Computed values

* monoclinic Na5LiFe2(CO3)2(PO4)2 (Pm): r²SCAN+U magnetization M 0.0 Bohr magnetons per atom
* monoclinic NiPu2O8 (C2/m): r²SCAN+U magnetization M 0.0 Bohr magnetons per atom